Compound	Symmetry	System	Functional	Result
ZrTaN2	R-3m	(10-14) surface, slab: large	DFT (r2SCAN)	r²SCAN ΔE<sub>ads</sub>(H) -0.55 eV
monoclinic NbSe<sub>3</sub>	No. 11	(10-1)-oriented surface	DFT (r2SCAN)	r²SCAN ΔE<sub>ads</sub>(H) 0.62 eV
Ni2Si	Pnma	(210) surface	DFT (r2SCAN)	r²SCAN ΔE<sub>ads</sub>(H) -0.65 eV; r²SCAN ΔE<sub>ads</sub>(N) -0.01 eV; difference in adsorption energies (H minus N) at the r²SCAN level -0.64 eV
Ir10Cu2Au16Be12Cd2Al3	C2/m	(010) surface, slab: large	DFT (r2SCAN)	r²SCAN ΔE<sub>ads</sub>(H) 0.07 eV; r²SCAN ΔE<sub>ads</sub>(O) 2.03 eV; difference in adsorption energies (H minus O) at the r²SCAN level -1.95 eV
orthorhombic CoNi<sub>3</sub>As<sub>4</sub>	No. 51	(001)-oriented surface, slab: large	DFT (r2SCAN)	r²SCAN ΔE<sub>ads</sub>(H) -0.12 eV; r²SCAN ΔE<sub>ads</sub>(S) -0.49 eV; difference in adsorption energies (H minus S) at the r²SCAN level 0.37 eV
tetragonal Pt<sub>4</sub>Cu<sub>5</sub>Zn	No. 83	(211)-oriented surface, slab: large	DFT (r2SCAN)	r²SCAN ΔE<sub>ads</sub>(H) -0.62 eV; r2SCAN E<sub>ad</sub>(CH<sub>3</sub>) 0.46 eV; difference in adsorption energy (H minus CH<sub>3</sub>) at the r2SCAN level -1.08 eV
orthorhombic Pd<sub>3</sub>B	No. 62	(001)-oriented surface	DFT (r2SCAN)	r²SCAN ΔE<sub>ads</sub>(H) -0.49 eV; r²SCAN ΔE<sub>ads</sub>(S) -1.53 eV; difference in adsorption energies (H minus S) at the r²SCAN level 1.04 eV
monoclinic Ni<sub>2</sub>ZnGa	No. 4	-	DFT (r2SCAN)	r²SCAN ΔE<sub>ads</sub>(H) -0.42 eV; r2SCAN E<sub>ad</sub>(CH<sub>3</sub>) 0.64 eV; difference in adsorption energy (H minus CH<sub>3</sub>) at the r2SCAN level -1.06 eV
CuAu-I-type MnPt	-	(101)-oriented surface	DFT (r2SCAN)	r²SCAN ΔE<sub>ads</sub>(H) -0.58 eV; r²SCAN ΔE<sub>ads</sub>(S) -1.79 eV; difference in adsorption energies (H minus S) at the r²SCAN level 1.21 eV
hexagonal Ni<sub>3</sub>Ga<sub>2</sub>Ge	No. 191	(0001)-oriented surface, slab: large	DFT (r2SCAN)	r²SCAN ΔE<sub>ads</sub>(H) -0.64 eV; r2SCAN E<sub>ad</sub>(CH<sub>3</sub>) 0.43 eV; difference in adsorption energy (H minus CH<sub>3</sub>) at the r2SCAN level -1.07 eV
tetragonal Pd<sub>4</sub>AgHg<sub>3</sub>	No. 123	(201)-oriented surface	DFT (r2SCAN)	r²SCAN ΔE<sub>ads</sub>(H) -0.40 eV; r²SCAN ΔE<sub>ads</sub>(S) -0.78 eV; difference in adsorption energies (H minus S) at the r²SCAN level 0.38 eV
Ag5Al	P-62m	slab: large	DFT (r2SCAN)	r²SCAN ΔE<sub>ads</sub>(H) 0.02 eV
Co3GeAs2	Pnma	(031) surface	DFT (r2SCAN)	r²SCAN ΔE<sub>ads</sub>(H) -0.31 eV; r²SCAN ΔE<sub>ads</sub>(S) -1.17 eV; difference in adsorption energies (H minus S) at the r²SCAN level 0.86 eV
Ni7In4Sn3	P6/m	(0001) surface, slab: large	DFT (r2SCAN)	r²SCAN ΔE<sub>ads</sub>(H) -0.79 eV; r²SCAN ΔE<sub>ads</sub>(S) -1.57 eV; difference in adsorption energies (H minus S) at the r²SCAN level 0.78 eV
Cs3NaAu	Cmcm	(021) surface	DFT (r2SCAN)	r²SCAN ΔE<sub>ads</sub>(H) -0.26 eV; r2SCAN E<sub>ad</sub>(CO) -0.65 eV; difference in adsorption energy (H minus CO) at the r2SCAN level 0.39 eV
rhombohedral Li<sub>6</sub>Pt<sub>2</sub>Cu	No. 166	(11-20)-oriented surface	DFT (r2SCAN)	r²SCAN ΔE<sub>ads</sub>(H) -0.57 eV; r2SCAN E<sub>ad</sub>(CO) -1.82 eV; difference in adsorption energy (H minus CO) at the r2SCAN level 1.26 eV
tetragonal NiS	No. 84	slab: large	DFT (r2SCAN)	r²SCAN ΔE<sub>ads</sub>(H) -0.30 eV
Chevrel-phase DyMo<sub>6</sub>Se<sub>8</sub>	-	(11-20)-oriented surface	DFT (r2SCAN)	r²SCAN ΔE<sub>ads</sub>(H) 0.24 eV
CrAu4Al	Pmmm	(110) surface, slab: large	DFT (r2SCAN)	r²SCAN ΔE<sub>ads</sub>(H) -0.08 eV; r2SCAN E<sub>ad</sub>(CO) -1.05 eV; difference in adsorption energy (H minus CO) at the r2SCAN level 0.96 eV
Cu6TaO8	I422	(100) surface	DFT (r2SCAN)	r²SCAN ΔE<sub>ads</sub>(H) -0.92 eV
tetragonal LaSi	No. 141	(001)-oriented surface, slab: large	DFT (r2SCAN)	r²SCAN ΔE<sub>ads</sub>(H) -0.52 eV; r²SCAN ΔE<sub>ads</sub>(N) -1.34 eV; difference in adsorption energies (H minus N) at the r²SCAN level 0.82 eV
tetragonal Nb<sub>5</sub>Sb<sub>4</sub>	No. 87	(110)-oriented surface	DFT (r2SCAN)	r²SCAN ΔE<sub>ads</sub>(H) 0.06 eV
rhombohedral Ni<sub>6</sub>Zn<sub>5</sub>Sb<sub>2</sub>	No. 166	(0001)-oriented surface, slab: large	DFT (r2SCAN)	r²SCAN ΔE<sub>ads</sub>(H) 0.36 eV; r2SCAN E<sub>ad</sub>(CO) -0.27 eV; difference in adsorption energy (H minus CO) at the r2SCAN level 0.63 eV
rhombohedral Ir<sub>8</sub>O	No. 166	(0001)-oriented surface, slab: large	DFT (r2SCAN)	r²SCAN ΔE<sub>ads</sub>(H) -0.66 eV; r2SCAN E<sub>ad</sub>(CH<sub>3</sub>) 0.21 eV; difference in adsorption energy (H minus CH<sub>3</sub>) at the r2SCAN level -0.87 eV
monoclinic Ta<sub>6</sub>Au<sub>3</sub>N<sub>2</sub>	No. 12	(001)-oriented surface, slab: large	DFT (r2SCAN)	r²SCAN ΔE<sub>ads</sub>(H) 0.08 eV
monoclinic Ti<sub>2</sub>TaC<sub>3</sub>	No. 12	(001)-oriented surface, slab: large	DFT (r2SCAN)	r²SCAN ΔE<sub>ads</sub>(H) 0.38 eV
tetragonal Ta<sub>2</sub>Si<sub>3</sub>As	No. 129	(001)-oriented surface	DFT (r2SCAN)	r²SCAN ΔE<sub>ads</sub>(H) -0.03 eV; r²SCAN ΔE<sub>ads</sub>(S) 0.33 eV; difference in adsorption energies (H minus S) at the r²SCAN level -0.36 eV
orthorhombic CuInPb<sub>2</sub>	No. 63	(010)-oriented surface	DFT (r2SCAN)	r²SCAN ΔE<sub>ads</sub>(H) 0.63 eV
Zn5Ga16Sn3SbAs23	P1	(100) surface, slab: large	DFT (r2SCAN)	r²SCAN ΔE<sub>ads</sub>(H) -0.94 eV; r²SCAN ΔE<sub>ads</sub>(O) 0.59 eV; difference in adsorption energies (H minus O) at the r²SCAN level -1.53 eV
Zn6Al10B	P-3m1	(0001) surface	DFT (r2SCAN)	r²SCAN ΔE<sub>ads</sub>(H) 0.23 eV; r²SCAN ΔE<sub>ads</sub>(N) -1.42 eV; difference in adsorption energies (H minus N) at the r²SCAN level 1.65 eV
Cr23C6-type Fe<sub>23</sub>B<sub>6</sub>	-	(111)-oriented surface	DFT (r2SCAN)	r²SCAN ΔE<sub>ads</sub>(H) -0.65 eV; r²SCAN ΔE<sub>ads</sub>(S) -2.69 eV; difference in adsorption energies (H minus S) at the r²SCAN level 2.04 eV
tetragonal In<sub>24</sub>GeBi<sub>22</sub>Te	No. 115	(100)-oriented surface	DFT (r2SCAN)	r²SCAN ΔE<sub>ads</sub>(H) 0.54 eV; r²SCAN ΔE<sub>ads</sub>(Cl) -0.80 eV; difference in adsorption energies (H minus Cl) at the r²SCAN level 1.34 eV